Computed values

WMo3O12, atomically thin sheet, in-plane strain: +1%, biaxial
functional: GLLB-SC
hole eff. mass (directional harmonic avg.): 1.433 m0

GeTe, atomically thin sheet
functional: r²SCAN
hole eff. mass (directional harmonic avg.): 0.161 m0

elpasolite Cs2NaLaCl6 (space group Fm-3m)
functional: r²SCAN
remark: doubtful
hole eff. mass (directional harmonic avg.): 2.088 m0

Li6SbBi (space group R-3m, no. 166), -0.5% (0001) biaxial strain
functional: PBE
hole eff. mass (directional harmonic avg.): 0.210 m0
strain energy: 0.260 meV/atom
mean in-plane stress σ∥ (positive = tensile): -0.459 GPa

NaAgTa2O6 (space group R3, no. 146)
functional: PBE
remark: doubtful
hole eff. mass (directional harmonic avg.): 2.192 m0

CsCdClI2 (space group Pmmm, no. 47)
functional: PBE
remark: doubtful
hole eff. mass (directional harmonic avg.): 0.628 m0

K2ClBr (space group R-3m, no. 166), +0.5% (0001) biaxial strain
functional: r²SCAN
remark: doubtful
hole eff. mass (directional harmonic avg.): 1.844 m0

HfZrO4 (space group P2_1, no. 4), +1.2% (010) biaxial strain
functional: PBEsol
remark: doubtful
hole eff. mass (directional harmonic avg.): 2.463 m0